Q: What does DFT-HSE06 give for N at the O position paired with an interstitial H atom (N(O)–H(i)) in hexagonal lanthanum sesquioxide (P-3m1) (charge -1, spin 1/2, on the O site with 6 La at a mean 2.73 Å, about C3v symmetry, nucleus: La with 7 O at 2.30 to 2.78 Å, 4.6 Å from the atom with the most spin, mean of 3 alike) (remark: this charge is never the stable one)?
A: The Voronoi spin population of the atom is 0.005 electrons, the atomic d spin population ρd (PAW sphere) is 0.003 electrons and the Nf↑ − Nf↓ in the atom's PAW sphere is 0.002 electrons.

Task: estimate the r2SCAN on HSE06 geometries result for Hf at the Al position paired with an interstitial H atom (Hf(Al)–H(i)) in aluminium nitride (charge -1, spin 1/2, about C1 symmetry, nucleus: Al with 4 N at 1.87 to 1.90 Å, 5.38 Å from the atom with the most spin) (remark: the isotropic part lacks core polarization).
Answer: ²⁷Al isotropic hyperfine coupling constant 33.5 MHz and ²⁷Al dipolar hyperfine coupling b (A∥ = a_iso + 2b) 1.28 MHz

Q: What does DD-r2SCAN give for Ga at the Zr position paired with an interstitial F atom (Ga(Zr)–F(i)) in monoclinic zirconium(IV) oxide (in its lowest form at each charge) (remark: not checked against measurements)?
A: The (0/−2) CTL above the VBM is 2.34 eV, the ∂(ε(0/-2) − E_VBM)/∂P is -23 meV/GPa and the pressure coefficient of EC − ε(0/-2) is 25 meV/GPa.

Q: What does PBEsol on rescaled r2SCAN geometries give for a free-standing 3.89 nm thick (010) film of HfSi2 (Cmcm) (26 atomic layers, both faces Si-terminated and cut 2.10 Å above the next Hf layer, 300 K, current along [001]) (remark: not checked against measurements)?
A: The ballistic conductance per unit width is 20.4 G₀/nm, the ballistic conductance per unit cross-sectional area is 0.409 ×10¹⁵ S/m², the ratio of ballistic conductance per cross-sectional area to that of the bulk is 0.970 and the electrical conductivity normalized to the bulk value for the same constant relaxation time is 0.888.

Q: What does RPA@PBEsol//r2SCAN+rVV10 give for the reaction OH(surface) + HF(g) → F(surface) + H2O(g) on hydroxylated MgO(111) surface (13.1 bridging OH per nm²) after substitution of 3.3 OH per nm² with F (0.92 nm² cell) (remark: not checked against measurements)?
A: The cumulative average reaction energy up to this coverage, starting from zero is -0.91 eV.

Task: estimate the optB88-vdW//rev-vdW-DF2 result for the elementary step MeCpH* → (MeCp)* + H* on Ir(100) (MeCpH: 1-methylcyclopentadiene) (remark: not checked against measurements).
Answer: energy change of the surface reaction, each species adsorbed on its own -0.66 eV

Q: What does DFT (LDA) give for polar orthorhombic (Pca21) Hf0.5Zr0.5O2 with Lu on 6.25% of the cation sites and compensating vacancies on 1.56% of the O sites (clamped to the polar phase's (111) plane at +2% biaxial strain, in its own lowest orientation, one quasi-random Hf15Zr15Lu2O63 cell) (remark: not checked against measurements)?
A: The short lattice constant of the pseudocubic cell is 5.048 Å, the median of the three pseudocubic lattice parameters is 5.072 Å and the longest pseudocubic axis is 5.239 Å.

Q: What does DFT-r2SCAN give for a Zn atom (bonded to 4 O; 3.97 Å from the defect) at interstitial H (charge -1; as a hydroxyl; nearest metals Zn at 2.6 Å, Zn at 2.7 Å, Zn at 2.9 Å, Ga at 3.0 Å and In at 3.2 Å) in amorphous In-Ga-Zn oxide (In:Ga:Zn = 1:3:6) (remark: not checked against measurements; a learned potential made the glass; it may ionize in a larger cell; metals trap two of the electrons, and in HSE06 such forms are almost never as stable as charge +1; without the cell's charged background, about 0.2 eV higher per unit of positive charge; with the core hole its sign may differ)?
A: The initial-state ΔBE(Zn 1s) vs. the Zn mean in the defect-free film is -0.15 eV and the initial-state Zn 1s core-level binding energy shift relative to the same atom in the defect-free structure is -0.16 eV.

Q: What does rev-vdW-DF2 give for the dissociation of adsorbed SiH into adsorbed H and Si on Ru(0001) with 11.8 preadsorbed F atoms per nm² (1.02 nm² cell) (remark: not checked against measurements; an adsorbed state may be short-lived)?
A: The energy change of the surface reaction, each species adsorbed on its own is 0.10 eV.

Q: What does r2SCAN + one-dimensional multiphonon theory with HSE06 coupling give for substitutional C paired with substitutional Te (CSi–TeSi) in elemental silicon (net spin 1 μB at charge +1 and 0 μB at charge 0) (remark: from an extrapolated curve; other routes probably dominate; such values missed their lab check badly, and real capture can be far faster)?
A: The direct multiphonon electron capture cross-section at 300 K, charge state +1 is 8.6e-18 cm².

Task: estimate the ωB97M-V//ωB97X-D3(BJ) result for the reactant complex of the gas-phase insertion Pt(MeCp)(CH3)3 + GeH2 → Pt(GeH2CH3)(MeCp)(CH3)2 (singlet) (remark: not checked against measurements).
Answer: relative enthalpy ΔH at 298 K (isolated reactants taken as zero) -109.1 kJ mol⁻¹

Task: estimate the rev-vdW-DF2 result for the reaction Ti(N(CH3)2)4* → Ti(CH3NCH2)(N(CH3)2)3* + H* on Si-terminated C54-TiSi2(111) precovered with 8.8 Cl per nm² (1.82 nm² cell) (remark: this method missed its lab check on clean surfaces' barriers; the layer has a lower arrangement that the search missed; the surface itself rearranges; the layer rearranges into a higher form than its reference, and a lower one may exist; may include a further rebuilding of the surface; the clean surface was searched harder than the layer; it binds differently on the clean surface).
Answer: transition-state energy relative to that on the clean surface, both referenced to the gas phase 1.46 eV